First-principles data

Calculations on orthorhombic ordered SrHf0.5Ti0.5O3 (space group Amm2, #38) (-2% biaxial strain in the (001) plane) with SevenNet-0 (machine-learned potential) yield an atomic volume of 13 Å³ per atom.